{"compound": "(01-12)-oriented PdSnF6 surface", "space_group": "R-3, no. 148", "method": "r²SCAN", "CO bond distance in the adsorbed state [Å]": 1.125}
{"compound": "(10-10)-oriented NaBe6Br13 surface", "space_group": "R-3, no. 148", "method": "r2SCAN+rVV10", "CO bond distance in the adsorbed state [Å]": 1.122}